Calculated properties

Crystal, Symmetry, Case, Theory, Remark, net magnetization [μ_B/atom]
PdCo6Fe, Pmm2, -, optB88-vdW, -, 1.6
CrAsSe, Pca2_1, spin-parallel state, LDA+U, -, 1.0
FeCoNi6, Cmcm, +1% biaxial strain in the (010) plane, r²SCAN, -, 1.2
Fe5VTa4, P4/mmm, -, PBEsol, -, 0.4
NbTiVS6, R3, -, rev-vdW-DF2, -, 0.1
FeCaSrN2, C2/m, -1.5% [100] uniaxial strain, PBEsol, -, 0.0
Fe2CoAlC, P4/mmm, at 6 GPa, PBEsol, -, 0.3
Mn4V3Si, R-3m, -, r²SCAN, doubtful, 0.1
FeKO6Br, P312, at p = 5 GPa, SCAN+rVV10, -, 0.2
Sn3V2Se10, P-3m1, -, r²SCAN+D3(BJ), -, 0.1
ZnCrO2, R-3m, keeping the MoZnO2 lattice, r²SCAN, -, 0.6
CrFrS2, R-3m, tetrahedral spin order, PBEsol, -, 0.0